* H diffusion along the Σ9 (114)[1-10] symmetric tilt grain boundary in bcc W: r2SCAN meta-GGA (remark: this method missed its lab check) migration barrier of the interstitial H (along [1-10]) 0.24 eV, migration barrier of the interstitial H (along [22-1]) 1.12 eV